{"compound": "Cu", "space_group": "Fm-3m", "system": "Ti-Ti pair (Ti on Cu's site), 108-site supercell, 2.71 Å apart, on lattice sites 2.53 Å apart, sharing 4 host neighbours, parallel moments", "method": "PBEsol on rescaled r2SCAN geometries", "remark": "the same calculation in r2SCAN missed its lab check on indium's pairs in Cu and Ag; the interaction reaches far, so further shells and periodic images may matter", "binding energy Eb (positive values indicate an attractive interaction) [eV]": -0.144}